DFT results

## Al5AgS8 (F-43m)
HSE06 results
theoretical band gap: 2.39 eV